crystal & symmetry & theory & result \\
\hline
RbMnP$_{2}$Se$_{7}$ & P1, no. 1 & r²SCAN+rVV10 & mean atoms-in-molecules (AIM) basin volume for Rb 28.4 Å^3; mean atoms-in-molecules (AIM) basin volume for Mn 11.6 Å^3; mean atoms-in-molecules (AIM) basin volume for P 14.9 Å^3; mean atoms-in-molecules (AIM) basin volume for Se 32.5 Å^3 \\
LuB12H12 & C2/c & DFT (r2SCAN) & mean Bader effective charge Q$_{B}$ of Lu 1.66 e; mean Bader effective charge Q$_{B}$ of B 0.49 e; mean Bader effective charge Q$_{B}$ of H -0.63 e \\
Mg$_{3}$Au$_{2}$In & Pmc2$_{1}$, no. 26 & DFT (r2SCAN) & color coordinate L* 89; CIELAB a* 2; CIELAB b* 0.00; CIELAB chroma C* 2 \\
Pd$_{2}$PtAu$_{9}$ & P4/mmm, no. 123 & DFT (r2SCAN) & mean Bader effective charge Q$_{B}$ of Pd 0.08 e; mean Bader effective charge Q$_{B}$ of Pt -0.11 e; mean Bader effective charge Q$_{B}$ of Au -0.01 e \\